Calculated properties

HISS run on 4H-carborundum, Mg_{Si}–Vac_{C} center, hk pair with h on the C sublattice and k on the Si sublattice, net magnetic moment 0 μB when the charge is 0 and 1 μB when it is -1 (remark: such values missed their lab check) finished: classical (Franck-Condon) emission energy for radiative electron capture at charge 0 = 0.61 eV, vertical photoionisation energy for electron release from charge state -1 = 1.64 eV, vertical luminescence energy for valence-band hole capture, initial defect charge -1 = 2.04 eV, E_opt (vertical), hole photoionization to the valence band from charge 0 = 3.07 eV